DFT results

Ta$_{4}$W$_{5}$ (10$\bar{1}$0) (P$\bar{3}$m1, trigonal), 7.8 Å film / HSE06 / density of states N(E) averaged over approximately E$_{F}$ ± 0.2 eV 0.730 states/eV per atom
Ni3Au2In2 (R-3m), (0001) surface, 6.7 Å film / r2SCAN (remark: doubtful) / density of states N(E) averaged over approximately E$_{F}$ ± 0.2 eV 0.539 states/eV per atom
Sc2C (R-3m), (11-20) surface, 13.2 Å film / BEEF-vdW / density of states N(E) averaged over approximately E$_{F}$ ± 0.2 eV 0.792 states/eV per atom
Zr4GaSi, (101) film, about 8 Å thick (on the ordered crystal's own axes), with Al for the outermost Ga / HSE06 / density of states N(E) averaged over approximately E$_{F}$ ± 0.2 eV 0.656 states/eV per atom
InSn$_{3}$Bi (100) (P2$_{1}$/m, monoclinic), 7.7 Å film / HSE06 (remark: doubtful) / density of states N(E) averaged over approximately E$_{F}$ ± 0.2 eV 0.438 states/eV per atom
BaZnAlSi2 (I-4m2), (100) surface, 8.9 Å film / PBEsol / density of states N(E) averaged over approximately E$_{F}$ ± 0.2 eV 0.337 states/eV per atom
NiCuSn$_{6}$ (11$\bar{2}$0) (R$\bar{3}$, rhombohedral), 9.3 Å film / HSE06 (remark: doubtful) / density of states N(E) averaged over approximately E$_{F}$ ± 0.2 eV 0.247 states/eV per atom
MoCoNi$_{2}$Si$_{5}$ (100) (I$\bar{4}$m2, tetragonal), 7.5 Å film / vdW-DF2 / density of states N(E) averaged over approximately E$_{F}$ ± 0.2 eV 0.568 states/eV per atom
Mg$_{3}$HfPd$_{4}$ (P4/mmm, tetragonal) / WC / density of states N(E) averaged over approximately E$_{F}$ ± 0.2 eV 0.505 states/eV per atom
LaPdCuSn$_{2}$ (P4/nmm, tetragonal) / r2SCAN+rVV10 / density of states N(E) averaged over approximately E$_{F}$ ± 0.2 eV 0.400 states/eV per atom
O3-LiMoO$_{2}$ (10$\bar{1}$0), 6.4 Å film / HSE06 / density of states N(E) averaged over approximately E$_{F}$ ± 0.2 eV 0.240 states/eV per atom
SrZnIn$_{2}$Sn (100) (I4mm, tetragonal), 4.7 Å film / r2SCAN+D3(BJ) (remark: doubtful) / density of states N(E) averaged over approximately E$_{F}$ ± 0.2 eV 0.569 states/eV per atom
TaWMo, (100) film, about 13 Å thick / HSEsol+SOC / density of states N(E) averaged over approximately E$_{F}$ ± 0.2 eV 0.562 states/eV per atom
Ge$_{3}$C (11$\bar{2}$0) (R$\bar{3}$m, rhombohedral), 9.1 Å film / PBEsol / density of states N(E) averaged over approximately E$_{F}$ ± 0.2 eV 0.335 states/eV per atom
TaAuAg (110) (P4/nmm, tetragonal), 8.1 Å film / r2SCAN+SOC / density of states N(E) averaged over approximately E$_{F}$ ± 0.2 eV 0.650 states/eV per atom
Pt$_{5}$Zn$_{4}$Ga (101) (P4/mmm, tetragonal), 5.6 Å film / r2SCAN / density of states N(E) averaged over approximately E$_{F}$ ± 0.2 eV 0.275 states/eV per atom
ZrTa$_{2}$C (Cmmm, orthorhombic) / r2SCAN / density of states N(E) averaged over approximately E$_{F}$ ± 0.2 eV 0.517 states/eV per atom / ⟨v$_{F}$⟩ 4.137 10⁵ m/s
Ti$_{4}$In, slab model of the (010) surface, about 8 Å thick ({001} on the underlying tetragonal axes) / WC (remark: doubtful: the cells may be in different spin or electronic states, so their differences needn't come from the stated change) / density of states N(E) averaged over approximately E$_{F}$ ± 0.2 eV 1.788 states/eV per atom
Mg$_{2}$Pt$_{3}$Pd$_{8}$ (010) (P$\bar{1}$, triclinic), 17.7 Å film / HSE06 / density of states N(E) averaged over approximately E$_{F}$ ± 0.2 eV 0.795 states/eV per atom
zirconium ditelluride (P6$_{3}$mc, hexagonal), free-standing 2D crystal, 3 layers / HSE12s / density of states N(E) averaged over approximately E$_{F}$ ± 0.2 eV 0.168 states/eV per atom
Y3IrO (Cmcm), (100) surface, 5.5 Å film / r2SCAN / density of states N(E) averaged over approximately E$_{F}$ ± 0.2 eV 0.783 states/eV per atom
PdSeS (P3m1, trigonal) / r2SCAN+D3(BJ) / density of states N(E) averaged over approximately E$_{F}$ ± 0.2 eV 0.337 states/eV per atom / ⟨v$_{F}$⟩ 4.745 10⁵ m/s
Rh$_{3}$NiAl$_{6}$ (11$\bar{2}$0) (P3m1, trigonal), 8.2 Å film / WC (remark: doubtful) / density of states N(E) averaged over approximately E$_{F}$ ± 0.2 eV 0.537 states/eV per atom
MnAgAl2 (P4/mmm), (110) surface, 7.9 Å film / r2SCAN / density of states N(E) averaged over approximately E$_{F}$ ± 0.2 eV 0.363 states/eV per atom / highest spin moment of any atom 3.781 μB